Task: estimate the PBEsol + dilute-defect thermodynamics result for Al6Re (Cmcm) (0.2 at.% excess Al) (remark: the same calculation in r2SCAN missed its lab check on diffusion in compounds; a lower path may exist; may depend on the cell's size).
Answer: Q_2V,eff (∥ b, 300 °C), E_f,2V + E_m,2V 4.59 eV